Crystal; Case; Theory; W-F separation at the saddle point (bond formed in the reaction) [Å]; W–F distance at the saddle point, shorter of two bonds broken by the reaction [Å]; W-F interatomic distance at the saddle point, longer of two bonds the reaction breaks [Å]; Lower bound on the imaginary-mode wavenumber of the transition state [cm⁻¹]
W(110) at a terrace loading of 0.9 F/nm²; etch step *WO2 + *F → WO2F(g) (the W is an adatom, and takes F from the terrace), surface area of 1.13 nm² per cell; r2SCAN+rVV10; 2.93; 2.85; 3.47; 158